HfCaO$_3$ (space group R3c) by HSE06 → calculated band gap 6.40 eV
Fe$_4$Li$_2$B$_5$ (space group Fmmm) by PBEsol → maximum local moment m$_{max}$ 1.67 μB, saturation magnetization 0.00 T, modulus of the electron spin polarization P(E$_F$) 0.00 %, energy change from FM to the most stable non-FM ordering -9 meV per magnetic atom